| compound | symmetry | case | theory | result |
|---|---|---|---|---|
| ZnSb₂ | P3̄m1 | lattice parameters set to CdSb₂ values | r2SCAN+D4 | DOS within ~0.2 eV of E_F 0.385 states/eV per atom; Fermi velocity averaged over the Fermi surface 8.863 10⁵ m/s |
| FeNi₅As | P4/mmm | pressure: 7.5 GPa | LAK | DOS within ~0.2 eV of E_F 0.463 states/eV per atom; DOS spin polarization near E_F -34.45 %; largest atomic spin magnetic moment 3.383 Bohr magnetons |
| TiCrN | P4/nmm | - | hybrid DFT (HSE06) | DOS within ~0.2 eV of E_F 0.387 states/eV per atom; VRH shear modulus G 179.8 GPa; E_VRH 447.8 GPa; elastic constant C11 561.7 GPa; elastic constant C12 159.9 GPa; elastic constant C13 171.6 GPa |
| hafnium monoxide (HfO) | I4₁md | - | HLE17 | DOS within ~0.2 eV of E_F 0.176 states/eV per atom; Fermi velocity averaged over the Fermi surface 1.882 10⁵ m/s |
| L12 TiIr3 | Pm-3m | - | DFT (PBEsol) | DOS within ~0.2 eV of E_F 0.683 states/eV per atom; Fermi velocity averaged over the Fermi surface 4.879 10⁵ m/s |
| ZrTa₃C₄ | Pm3̄m | lattice parameters set to Ta₃MoC₄ values | DFT (r2SCAN) | DOS within ~0.2 eV of E_F 0.262 states/eV per atom |
| WHfSiGe₃ | C2 | - | MS0 | DOS within ~0.2 eV of E_F 0.243 states/eV per atom |
| scandium(III) selenide (Sc₂Se₃) | Immm | lattice parameters set to Ag₂Se₃ values | TM | DOS within ~0.2 eV of E_F 0.717 states/eV per atom |
| Ca₂AuZn₂ | Immm | - | DFT (LDA) | DOS within ~0.2 eV of E_F 0.597 states/eV per atom |
| IrPd₃Ni | Cm | - | mBEEF | DOS within ~0.2 eV of E_F 1.232 states/eV per atom; DOS spin polarization near E_F -0.16 %; largest atomic spin magnetic moment 0.952 Bohr magnetons |
| ordered Sn₀.₃Ge₀.₇ | I4̄m2 | - | DFT (PBEsol) | DOS within ~0.2 eV of E_F 0.113 states/eV per atom |
| Zr6GaN | R-3 | on the lattice of Ti6GaN | DFT (PBEsol) | DOS within ~0.2 eV of E_F 0.780 states/eV per atom |
| Nb₂As₂P | Cm | - | rMS-RPBEl | DOS within ~0.2 eV of E_F 0.619 states/eV per atom |
| ordered Hf₀.₅Zr₀.₅B₂ | P6/mmm | -2% (101̄0) biaxial strain | OFR2 | DOS within ~0.2 eV of E_F 0.101 states/eV per atom; ΔE vs. the undeformed cell 16.42 meV per atom; average in-plane stress (tensile positive) -13.25 GPa |
| La₂Pt₂Pd₂P₃ | I4̄m2 | - | AM05 | DOS within ~0.2 eV of E_F 0.239 states/eV per atom |
| Ta₅W₃ | R32 | - | DFT (r2SCAN) | DOS within ~0.2 eV of E_F 0.992 states/eV per atom |